Computed values

clean W(110) vs. amorphous SiO2 with 4.1 OH/nm², initial uptake of HfCl4 after the inhibitor isopropanol (100 Pa; a layer with a one-molecule gap in each cell wherever it stays), p_precursor = 10 Pa by transition-state theory on r2SCAN+rVV10 (no better than guessing on published processes) (remark: this method missed its lab check on sticking probabilities; first steps on ideal surfaces, not a film's selectivity; one patch of a glass that a learned potential made; the slab has a lower form; this approach missed its lab check on selectivity; uptake on SiO2 is rough; uptake on W(110) is rough) -> log10 of the ratio of the uptake rate on W(110) to that on SiO2 at 150 °C 0.0, log10 of the ratio of the uptake rate on W(110) to that on SiO2 at 250 °C 0.0, log10 of the ratio of the uptake rate on W(110) to that on SiO2 at 350 °C 0.0